Relaxed structures from a DFT study of interstitial Na at the threading mixed (a+c) dislocation in GaN (P63mc)

They can include metastable forms and reference structures, such as a clean host or a free molecule. Learned potentials proposed many of the starting structures, and made any amorphous part.

The defect in the dipole's cell (Ga336N336Na, net moment 1 μB), relaxed in r2SCAN:
673
Lattice="19.2073 -19.3712 2.4399 18.9034 19.3712 -3.2153 0 0 10.3674" pbc="T T T"
N 13.788 11.998 -1.979
N 21.732 9.213 -1.759
N 17.015 11.969 -1.782
N 23.366 11.994 -1.773
N 20.213 11.976 -1.713
N 15.61 14.815 -1.663
N 18.808 14.757 -1.588
N 21.971 14.761 -1.598
Ga 28.047 7.451 -1.524
Ga 13.718 10.114 -1.442
Ga 26.464 10.164 -1.372
N 20.66 17.539 -1.388
N 17.485 17.566 -1.378
Ga 15.313 7.267 -1.332
Ga 26.615 4.724 -1.16
Ga 24.919 7.428 -1.211
Ga 16.931 10.095 -1.207
Ga 23.32 10.158 -1.166
Ga 15.412 12.917 -1.189
Ga 24.962 12.918 -1.169
Ga 18.561 7.338 -1.115
Ga 21.765 7.388 -1.08
Ga 20.143 10.125 -1.113
Ga 18.628 12.889 -1.059
Ga 21.812 12.906 -1.053
Ga 23.495 4.66 -0.962
Ga 28.582 2.096 -0.851
Ga 20.325 4.612 -0.92
Ga 17.241 15.688 -0.913
Ga 20.42 15.674 -0.886
Ga 25.409 1.946 -0.754
Ga 22.262 1.877 -0.673
Ga 19.111 18.452 -0.666
Ga 35.351 0.961 -0.602
Ga 32.2 1.223 -0.624
Ga 19.111 1.827 -0.643
N 32.569 4.773 -0.391
N 7.089 4.657 -0.26
Ga 12.84 0.544 -0.124
Ga 34.165 3.767 -0.122
N 10.362 4.588 -0.084
Ga 29.019 -3.319 -0.029
Ga 9.884 0.85 0.046
N 8.872 7.418 -0.034
Ga 3.585 0.928 0.077
Ga 6.743 0.922 0.06
N 29.552 4.806 0.237
N 10.545 10.238 0.163
Ga 16.765 -3.799 0.298
Ga 5.454 3.708 0.282
N 12.129 7.327 0.272
Ga 8.66 3.676 0.353
N 13.737 4.402 0.443
N 27.984 7.476 0.415
N 31.677 -4.513 0.478
Ga 7.217 6.487 0.472
N 13.758 10.146 0.524
Ga 11.931 3.581 0.584
N 15.343 7.264 0.638
N 26.417 10.188 0.572
N 12.198 -4.773 0.723
Ga 31.184 4.089 0.696
Ga 10.431 6.425 0.676
N 24.894 7.425 0.734
Ga 15.391 -6.591 0.821
N 26.585 4.703 0.781
N 18.574 7.322 0.846
N 16.946 10.103 0.756
N 20.136 10.131 0.843
N 23.294 10.17 0.783
N 15.432 12.941 0.775
N 24.915 12.952 0.779
N 10.649 -7.438 0.88
N 17.117 4.498 0.934
Ga 29.609 6.61 0.864
N 21.762 7.378 0.872
Ga 12.093 9.208 0.941
N 18.617 12.91 0.899
N 21.782 12.931 0.899
Ga 31.36 -6.331 0.998
N 20.346 4.582 1.038
N 23.501 4.638 0.986
N 17.226 15.726 1.04
N 33.493 -1.71 1.078
N 28.628 2.026 1.096
Ga 13.68 6.287 1.064
Ga 28.028 9.277 1.053
N 20.383 15.71 1.066
N 7.566 -7.386 1.241
Ga 13.838 -4.06 1.18
N 25.435 1.914 1.199
Ga 13.759 12.012 1.223
Ga 12.28 -6.584 1.33
N 9.235 -4.665 1.273
N 30.27 -0.513 1.339
N 32.239 1.305 1.312
N 15.985 1.648 1.344
N 19.135 1.784 1.314
N 22.288 1.846 1.282
Ga 26.505 6.542 1.294
Ga 15.311 9.146 1.259
Ga 24.893 9.252 1.342
N 19.073 18.494 1.287
Ga 33.188 -3.615 1.425
N 35.366 1.008 1.355
Ga 28.189 3.853 1.366
Ga 16.964 6.387 1.43
Ga 18.54 9.184 1.446
Ga 16.992 11.956 1.437
Ga 10.7 -9.241 1.492
N 6.186 -4.605 1.514
N 24.159 -0.9 1.544
N 27.25 -0.761 1.468
Ga 23.372 6.489 1.509
Ga 21.737 9.223 1.472
Ga 20.2 11.968 1.515
Ga 23.369 11.991 1.462
Ga 15.58 14.774 1.523
N 11.198 -1.982 1.565
N 21.022 -0.955 1.614
Ga 15.569 3.521 1.579
Ga 25.114 3.763 1.641
Ga 20.197 6.446 1.556
Ga 18.783 14.739 1.632
Ga 21.952 14.747 1.632
N 8.068 -1.843 1.697
N 14.741 -1.361 1.694
N 17.863 -1.05 1.7
Ga 18.791 3.653 1.735
Ga 21.978 3.706 1.743
Ga 9.177 -6.503 1.783
N 26.074 -3.65 1.829
N 29.119 -3.39 1.795
N 4.918 -1.826 1.786
Ga 35.151 -0.877 1.799
N 12.818 0.576 1.805
N 34.142 3.849 1.812
Ga 17.466 17.533 1.842
Ga 20.636 17.517 1.838
Ga 10.836 -3.82 1.853
N 22.942 -3.701 1.874
Ga 32.08 -0.63 1.876
Ga 27.09 1.097 1.901
N 19.821 -3.746 1.982
N 3.609 0.95 2.032
N 6.766 0.949 2.014
N 9.897 0.892 1.997
Ga 20.766 0.918 2.041
Ga 23.92 0.97 1.981
Ga 30.343 1.462 1.963
N 23.077 -14.718 2.137
N 24.793 -6.46 2.12
Ga 7.786 -3.702 2.148
Ga 17.638 0.836 2.087
Ga 33.85 1.992 2.124
N 19.904 -14.726 2.201
N 23.263 -9.228 2.246
N 21.601 -6.491 2.153
N 16.742 -3.881 2.233
Ga 25.794 -1.769 2.245
Ga 28.915 -1.568 2.176
Ga 14.639 0.583 2.245
N 5.479 3.731 2.239
N 21.63 -11.983 2.27
N 24.832 -11.959 2.26
N 20.086 -9.254 2.344
N 26.49 -9.187 2.319
N 18.458 -6.543 2.349
N 28.056 -6.395 2.27
Ga 4.667 -3.685 2.283
Ga 22.649 -1.831 2.315
N 8.691 3.711 2.316
N 16.782 -14.671 2.386
N 18.473 -11.978 2.428
Ga 19.507 -1.881 2.404
Ga 12.868 -1.393 2.404
Ga 9.71 -0.995 2.396
N 7.242 6.505 2.433
Ga 16.363 -2.036 2.518
Ga 3.372 -0.916 2.521
Ga 6.536 -0.921 2.472
N 11.961 3.607 2.541
N 31.066 3.76 2.505
Ga 19.627 -18.449 2.556
N 16.934 -9.264 2.607
Ga 21.43 -4.625 2.643
Ga 24.566 -4.579 2.579
Ga 27.775 -4.474 2.575
N 10.466 6.442 2.643
Ga 21.485 -15.68 2.74
N 15.337 -11.944 2.743
Ga 11.559 1.709 2.728
Ga 8.389 1.83 2.744
Ga 5.224 1.862 2.733
Ga 18.341 -15.683 2.849
Ga 23.221 -7.371 2.81
N 15.333 -6.564 2.759
Ga 18.354 -4.689 2.832
Ga 2.058 1.851 2.758
N 29.549 6.543 2.801
Ga 20.064 -12.922 2.943
Ga 23.228 -12.9 2.86
Ga 21.693 -10.154 2.928
Ga 24.876 -10.112 2.908
Ga 20.073 -7.416 2.927
Ga 26.44 -7.304 2.867
Ga 32.675 4.675 2.857
N 12.129 9.199 2.915
N 13.789 -9.244 3.001
N 31.423 -6.299 2.956
N 13.718 -3.775 2.997
Ga 7.107 4.63 2.961
N 13.737 6.295 3.043
N 27.979 9.246 2.992
Ga 18.548 -10.171 3.108
Ga 28.093 -10.085 3.063
Ga 10.361 4.543 3.128
Ga 16.939 -12.897 3.174
N 12.209 -11.897 3.186
Ga 16.959 -7.448 3.22
Ga 29.715 -7.234 3.229
N 26.452 6.497 3.236
Ga 8.857 7.403 3.18
N 15.353 9.131 3.228
N 13.824 11.976 3.193
N 12.217 -6.526 3.269
Ga 15.303 -4.727 3.317
N 28.094 3.757 3.304
N 24.867 9.235 3.287
Ga 15.413 -10.151 3.438
N 10.644 -9.206 3.433
N 33.235 -3.554 3.384
N 16.994 6.365 3.394
N 18.561 9.175 3.406
N 21.735 9.212 3.424
Ga 10.504 10.227 3.369
N 17.034 11.953 3.402
N 23.37 11.992 3.411
N 15.529 3.521 3.525
Ga 29.698 4.749 3.482
N 20.191 6.422 3.511
N 23.342 6.458 3.458
Ga 12.082 7.3 3.48
N 20.222 11.971 3.47
N 15.732 14.773 3.488
Ga 13.834 -12.809 3.583
N 25.052 3.712 3.586
N 18.847 14.749 3.59
N 21.984 14.758 3.584
Ga 13.839 -7.45 3.662
N 9.116 -6.46 3.726
N 18.758 3.62 3.693
N 21.933 3.665 3.696
Ga 13.759 4.416 3.672
Ga 28.047 7.452 3.659
Ga 13.729 10.102 3.721
N 10.739 -3.734 3.787
N 35.129 -0.829 3.753
N 32.08 -0.611 3.818
Ga 15.316 7.262 3.849
Ga 26.465 10.164 3.812
N 20.668 17.539 3.795
N 17.499 17.563 3.804
Ga 12.271 -10.11 3.86
Ga 31.567 -4.461 3.915
N 23.86 0.92 3.936
N 27.029 1.045 3.856
N 30.278 1.347 3.906
Ga 12.351 -4.727 3.969
N 17.591 0.792 4.036
N 20.714 0.868 3.994
Ga 26.614 4.725 4.023
Ga 24.919 7.428 3.973
Ga 16.938 10.084 3.975
Ga 23.321 10.157 4.017
Ga 15.436 12.896 3.987
Ga 24.965 12.918 4.014
Ga 10.717 -7.417 4.126
N 7.718 -3.651 4.093
N 28.84 -1.609 4.113
N 33.844 2.072 4.075
Ga 17.079 4.545 4.148
Ga 18.563 7.334 4.069
Ga 21.765 7.387 4.103
Ga 20.146 10.122 4.07
Ga 18.64 12.884 4.121
Ga 21.817 12.905 4.129
N 4.614 -3.644 4.232
N 25.736 -1.819 4.202
N 14.6 0.553 4.177
Ga 23.493 4.661 4.22
N 22.591 -1.884 4.267
Ga 33.485 -1.754 4.288
N 12.812 -1.32 4.338
Ga 28.575 2.096 4.326
Ga 20.325 4.611 4.263
Ga 17.304 15.683 4.266
Ga 20.441 15.673 4.296
N 19.453 -1.939 4.357
N 6.479 -0.873 4.427
N 9.65 -0.941 4.354
Ga 25.403 1.952 4.426
N 19.645 -18.422 4.511
Ga 7.593 -7.385 4.483
Ga 9.267 -4.69 4.518
N 24.524 -4.625 4.533
N 27.697 -4.565 4.524
N 16.358 -2.117 4.466
N 3.323 -0.874 4.474
Ga 32.192 1.246 4.528
Ga 19.11 1.827 4.54
Ga 22.26 1.877 4.51
Ga 19.122 18.454 4.516
N 21.372 -4.672 4.591
Ga 30.282 -0.519 4.615
Ga 35.345 0.962 4.578
Ga 15.965 1.721 4.567
N 21.502 -15.658 4.693
Ga 27.222 -0.723 4.701
N 11.496 1.795 4.685
N 2.01 1.891 4.711
N 5.18 1.902 4.687
N 8.35 1.879 4.7
N 18.347 -15.653 4.798
N 23.238 -12.885 4.814
N 23.196 -7.392 4.765
N 26.441 -7.334 4.833
N 18.271 -4.75 4.774
Ga 6.181 -4.62 4.751
Ga 11.146 -2.07 4.8
Ga 21 -0.918 4.843
Ga 24.136 -0.868 4.773
N 32.572 4.777 4.793
N 20.057 -12.907 4.892
N 21.677 -10.155 4.879
N 24.883 -10.113 4.867
N 20.024 -7.439 4.874
Ga 8.038 -1.877 4.925
Ga 14.714 -1.282 4.932
Ga 17.844 -0.991 4.923
N 7.089 4.656 4.923
N 28.125 -10.087 5.032
Ga 29.145 -3.386 4.974
Ga 4.891 -1.847 5.015
N 16.91 -12.875 5.115
N 18.511 -10.172 5.053
Ga 22.925 -3.67 5.104
Ga 26.072 -3.612 5.072
Ga 12.84 0.543 5.06
Ga 34.168 3.771 5.061
N 10.361 4.586 5.099
N 8.871 7.416 5.149
N 16.887 -7.481 5.162
N 29.768 -7.242 5.209
Ga 19.81 -3.709 5.217
Ga 9.883 0.85 5.23
Ga 6.742 0.922 5.244
Ga 18.101 -17.516 5.266
Ga 24.778 -6.424 5.342
N 15.181 -4.82 5.252
Ga 3.584 0.927 5.26
N 10.546 10.229 5.345
Ga 19.956 -14.76 5.436
Ga 23.112 -14.744 5.367
N 15.356 -10.17 5.378
Ga 21.6 -6.464 5.385
N 29.551 4.808 5.421
N 13.767 -12.852 5.523
Ga 21.66 -11.991 5.503
Ga 24.842 -11.965 5.486
Ga 23.269 -9.213 5.475
Ga 26.475 -9.173 5.541
Ga 28.023 -6.347 5.487
Ga 16.765 -3.799 5.482
Ga 5.453 3.707 5.465
Ga 8.659 3.675 5.537
N 12.128 7.319 5.455
Ga 16.857 -14.72 5.625
Ga 20.112 -9.244 5.581
N 13.762 -7.486 5.601
Ga 18.479 -6.515 5.59
N 13.737 4.398 5.626
N 27.984 7.477 5.599
Ga 18.525 -11.995 5.667
Ga 7.216 6.486 5.655
N 13.772 10.1 5.697
N 12.207 -10.141 5.798
Ga 16.981 -9.274 5.849
N 31.851 -4.536 5.799
Ga 11.93 3.579 5.767
N 15.348 7.25 5.821
N 26.417 10.188 5.755
N 12.2 -4.773 5.906
Ga 31.185 4.095 5.876
Ga 10.429 6.421 5.86
N 24.895 7.424 5.918
N 16.948 10.097 5.941
Ga 15.403 -11.981 5.985
Ga 15.392 -6.591 6.004
N 26.586 4.702 5.965
Ga 29.609 6.612 6.048
N 18.575 7.32 6.03
N 20.138 10.13 6.026
N 23.294 10.169 5.967
N 15.434 12.935 5.965
N 24.916 12.952 5.962
N 10.65 -7.438 6.064
Ga 31.437 -6.35 6.14
N 17.119 4.494 6.117
N 21.762 7.378 6.056
Ga 12.091 9.193 6.125
N 18.622 12.91 6.081
N 21.784 12.931 6.083
Ga 13.847 -9.275 6.245
N 20.346 4.582 6.222
N 23.499 4.64 6.17
Ga 13.68 6.281 6.248
Ga 28.028 9.277 6.236
N 17.259 15.727 6.225
N 33.515 -1.711 6.26
N 28.627 2.019 6.279
N 20.393 15.711 6.25
Ga 12.278 -11.936 6.429
N 7.568 -7.387 6.424
Ga 13.839 -4.059 6.364
N 25.426 1.922 6.382
Ga 15.323 9.121 6.448
Ga 13.807 11.907 6.422
Ga 12.28 -6.584 6.513
N 9.237 -4.665 6.456
N 30.3 -0.556 6.549
N 35.366 1.01 6.54
N 32.239 1.346 6.48
N 15.984 1.647 6.528
N 19.133 1.784 6.497
N 22.284 1.848 6.465
Ga 28.192 3.853 6.547
Ga 26.506 6.542 6.477
Ga 24.894 9.252 6.526
N 19.08 18.496 6.47
Ga 33.409 -3.656 6.553
N 27.194 -0.729 6.643
Ga 16.967 6.38 6.615
Ga 18.543 9.181 6.631
Ga 17.004 11.949 6.623
Ga 23.37 11.991 6.646
Ga 10.701 -9.241 6.676
N 6.191 -4.606 6.697
N 11.198 -1.982 6.749
N 24.143 -0.897 6.726
Ga 20.197 6.446 6.74
Ga 23.372 6.49 6.693
Ga 21.738 9.223 6.657
Ga 20.204 11.966 6.699
Ga 15.659 14.774 6.749
N 21.016 -0.954 6.798
Ga 15.568 3.52 6.762
Ga 25.111 3.768 6.826
Ga 18.806 14.734 6.824
Ga 21.959 14.746 6.818
N 29.016 -3.356 6.859
N 8.07 -1.843 6.881
N 14.74 -1.362 6.877
N 17.86 -1.051 6.883
Ga 18.791 3.651 6.919
Ga 21.977 3.707 6.927
Ga 9.178 -6.503 6.966
Ga 10.838 -3.82 7.036
N 26.055 -3.643 7.025
N 4.921 -1.825 6.969
Ga 35.173 -0.875 6.98
Ga 32.154 -0.523 7.034
N 12.818 0.577 6.989
N 34.144 3.857 6.997
Ga 17.48 17.538 7.035
Ga 20.642 17.518 7.024
N 22.933 -3.7 7.057
Ga 27.075 1.12 7.09
N 18.054 -17.465 7.22
N 19.818 -3.746 7.165
N 6.767 0.949 7.198
N 9.897 0.892 7.181
Ga 20.764 0.918 7.225
N 3.61 0.95 7.215
Ga 23.914 0.972 7.164
Ga 30.34 1.476 7.151
N 23.077 -14.718 7.321
N 21.6 -6.491 7.337
N 24.793 -6.46 7.301
Ga 7.789 -3.702 7.332
Ga 28.804 -1.542 7.293
Ga 17.637 0.836 7.27
Ga 33.861 2.007 7.313
N 19.904 -14.725 7.385
N 24.833 -11.959 7.444
N 23.263 -9.228 7.429
N 16.741 -3.881 7.417
Na 31.069 -2.926 7.395
Ga 25.764 -1.765 7.431
Ga 14.639 0.582 7.429
N 5.479 3.731 7.423
N 21.63 -11.983 7.453
N 20.086 -9.254 7.528
N 26.491 -9.186 7.504
N 18.458 -6.543 7.533
N 28.059 -6.385 7.456
Ga 4.675 -3.686 7.466
Ga 22.639 -1.831 7.499
N 8.691 3.711 7.5
N 16.783 -14.669 7.569
N 18.474 -11.977 7.611
Ga 19.504 -1.881 7.588
Ga 12.867 -1.393 7.588
Ga 9.711 -0.994 7.579
N 7.241 6.505 7.616
Ga 19.623 -18.45 7.738
Ga 27.768 -4.456 7.735
Ga 16.361 -2.036 7.701
Ga 3.377 -0.915 7.704
Ga 6.539 -0.921 7.656
N 11.961 3.608 7.724
N 31.062 3.756 7.685
N 16.934 -9.264 7.79
Ga 21.426 -4.626 7.826
Ga 24.554 -4.582 7.758
N 10.466 6.443 7.827
Ga 21.484 -15.68 7.923
N 15.338 -11.943 7.927
N 15.333 -6.564 7.942
Ga 11.559 1.71 7.912
Ga 8.389 1.83 7.928
Ga 2.059 1.852 7.941
Ga 5.225 1.862 7.917
Ga 18.341 -15.682 8.032
Ga 23.228 -12.9 8.043
Ga 23.22 -7.372 7.993
Ga 26.44 -7.302 8.046
Ga 18.352 -4.689 8.016
Ga 32.671 4.675 8.041
N 29.549 6.543 7.985
Ga 20.064 -12.922 8.127
Ga 21.693 -10.154 8.112
Ga 24.876 -10.112 8.092
Ga 20.073 -7.416 8.11
N 31.466 -6.407 8.117
Ga 7.107 4.63 8.145
N 12.126 9.203 8.098
Ga 28.091 -10.09 8.247
N 13.789 -9.244 8.185
N 13.718 -3.775 8.181
N 13.736 6.298 8.226
N 27.978 9.245 8.176
Ga 18.548 -10.17 8.292
Ga 10.362 4.543 8.312
Ga 16.939 -12.895 8.357
N 12.209 -11.897 8.37
Ga 16.959 -7.448 8.404
Ga 29.703 -7.254 8.407
N 26.452 6.495 8.42
Ga 8.856 7.402 8.365
N 15.344 9.141 8.416
N 12.217 -6.526 8.452
Ga 15.302 -4.727 8.501
N 33.313 -3.57 8.527
N 28.095 3.752 8.487
N 24.866 9.235 8.471
Ga 15.414 -10.15 8.622
N 10.644 -9.206 8.616
N 16.991 6.368 8.579
N 23.342 6.457 8.642
N 18.555 9.181 8.59
Ga 10.499 10.225 8.555
N 15.529 3.522 8.709
Ga 29.697 4.748 8.667
N 20.189 6.424 8.695
Ga 12.082 7.302 8.665
Ga 13.835 -12.806 8.768
Ga 13.839 -7.45 8.846
N 25.055 3.708 8.771
N 9.116 -6.46 8.909
N 35.139 -0.834 8.936
N 18.758 3.621 8.877
N 21.934 3.665 8.88
Ga 13.759 4.418 8.857
Ga 12.271 -10.11 9.043
N 10.739 -3.734 8.97
N 32.086 -0.643 8.978
N 27.043 1.033 9.046
Ga 32 -4.836 9.081
N 23.864 0.919 9.119
N 30.286 1.339 9.086
Ga 12.351 -4.727 9.153
N 17.592 0.793 9.22
N 20.716 0.868 9.178
Ga 10.717 -7.417 9.309
N 7.719 -3.651 9.277
N 28.875 -1.664 9.274
N 33.841 2.061 9.26
Ga 17.079 4.547 9.332
N 4.618 -3.643 9.416
N 25.746 -1.817 9.389
N 14.601 0.553 9.361
N 19.455 -1.938 9.542
N 22.596 -1.884 9.453
Ga 33.508 -1.749 9.496
N 12.813 -1.32 9.522
N 9.651 -0.94 9.538
N 6.48 -0.872 9.61
N 19.647 -18.421 9.694
Ga 7.594 -7.385 9.666
Ga 9.267 -4.69 9.702
N 24.523 -4.63 9.713
N 27.735 -4.553 9.708
N 16.359 -2.117 9.65
N 3.326 -0.873 9.658
N 21.373 -4.672 9.776
Ga 30.279 -0.516 9.786
Ga 15.966 1.721 9.751
N 21.502 -15.658 9.877
N 23.194 -7.392 9.948
Ga 6.183 -4.62 9.935
Ga 27.24 -0.734 9.901
N 11.497 1.796 9.869
N 2.011 1.892 9.894
N 5.181 1.903 9.871
N 8.351 1.88 9.884
N 18.347 -15.651 9.981
N 23.238 -12.885 9.998
N 26.437 -7.33 10.013
N 18.272 -4.75 9.958
Ga 11.146 -2.07 9.984
Ga 21.002 -0.917 10.027
Ga 24.14 -0.867 9.962
N 20.056 -12.907 10.076
N 21.677 -10.155 10.062
N 24.882 -10.112 10.05
N 20.023 -7.439 10.057
Ga 8.039 -1.876 10.109
Ga 14.715 -1.281 10.117
Ga 17.845 -0.99 10.107
N 18.511 -10.172 10.236
N 28.122 -10.089 10.215
Ga 26.058 -3.615 10.248
Ga 4.893 -1.846 10.199
N 16.91 -12.872 10.299
N 16.887 -7.481 10.346
Ga 22.925 -3.67 10.29
Ga 18.105 -17.513 10.449
N 29.748 -7.249 10.381
N 15.181 -4.82 10.436
Ga 19.81 -3.708 10.401
Ga 24.774 -6.428 10.529
Ga 19.957 -14.759 10.619
Ga 23.112 -14.744 10.55
N 15.355 -10.17 10.562
Ga 21.599 -6.464 10.569
N 13.765 -12.853 10.707
Ga 21.66 -11.991 10.687
Ga 24.841 -11.965 10.67
Ga 23.268 -9.214 10.659
Ga 26.473 -9.173 10.724
Ga 28.017 -6.359 10.676
Ga 16.86 -14.716 10.81
Ga 20.112 -9.244 10.765
N 13.761 -7.486 10.785
Ga 18.479 -6.515 10.774
Ga 18.525 -11.994 10.851
N 12.207 -10.141 10.982
Ga 16.981 -9.274 11.033
Ga 15.402 -11.981 11.169
Ga 13.846 -9.275 11.429
Ga 12.277 -11.936 11.614
N 18.056 -17.466 12.403
